Computed values

crystal & space group & theory & result \\
\hline
MgCd7O8 & P3m1 & r2SCAN meta-GGA & avg. Bader charge (Mg) 1.74 e; avg. Bader charge (Cd) 1.21 e; avg. Bader charge (O) -1.27 e \\
Cs2ThBr4Cl2 & C2/m & r2SCAN+rVV10 & avg. Bader charge (Cs) 0.87 e; avg. Bader charge (Th) 2.50 e; avg. Bader charge (Br) -0.70 e; avg. Bader charge (Cl) -0.73 e \\
K$_3$MgIn$_3$Br$_8$ & R$\bar{3}$m & r2SCAN+rVV10 & avg. Bader charge (K) 0.84 e; avg. Bader charge (Mg) 1.72 e; avg. Bader charge (In) 0.73 e; avg. Bader charge (Br) -0.80 e \\
Sc$_2$(SeO$_4$)$_3$ & P2$_1$/c & r2SCAN meta-GGA & avg. Bader charge (Sc) 2.22 e; avg. Bader charge (Se) 3.10 e; avg. Bader charge (O) -1.14 e \\